First-principles data

## AlF4Tl in P4/mmm, No. 123
HSE06@PBE results
theoretical minimum direct band gap: 5.475 eV

## ordered Zr0.5Ti0.5S2 in P-3m1, No. 164, (0001) plane strained biaxially by +1.2%
r²SCAN results
theoretical minimum direct band gap: 0.499 eV

## In2GaSb3 in Imm2, +1.2% uniaxial strain along [100]
GGA-PBEsol results
remark: doubtful: the gap is so narrow that the bands may be crossed or inverted
theoretical minimum direct band gap: 0.021 eV

## Y2Sc5InN8 in Cmmm
LDA results
theoretical minimum direct band gap: 0.379 eV

## cubic TeZn
PBE0 results
theoretical minimum direct band gap: 2.728 eV
observed: band gap 2.26 eV (298 K)

## ZrSF2 in P4/mmm
GGA-PBEsol results
theoretical minimum direct band gap: 1.271 eV

## B2Na4O5 in C2/c, No. 15
HSE06@PBE results
theoretical minimum direct band gap: 5.412 eV

## BiLi3Te4 in I-42m, No. 121
HSE06@PBE results
remark: doubtful: the step to a band edge, which was taken from another method's bands, may not hold here
theoretical minimum direct band gap: 0.843 eV